Formula, Symmetry, Theory, Remark, Formation energy [eV per atom], experiment
FeSbTe, Pnma, DFT-HSE06, not the ground state; doubtful: it relaxed to a cell whose proportions differ from the given one's by over 8%, 0.0, -
C1 O2 Ti6, Pnnm, DFT-r2SCAN, -, -1.6, -
platinum ditelluride, P6_3mc, rev-vdW-DF2, doubtful: it includes the strain energy of another functional's geometry, -0.3, "PtTe2 (P-3m1): formation enthalpy = -14 kcal/mol, or -0.202 eV/atom (298 K)"
IrNiSi, P4/nmm, TM, -, -0.6, -